DFT results

Crystal, Symmetry, Case, Theory, Total EPC strength λ, Electronic mean free path at T = 300 K [nm]
orthorhombic Ta₃MoSnP₃, Amm2, using the Ta₃MoAsP₃ cell parameters, r2SCAN meta-GGA, 0.548, 3.420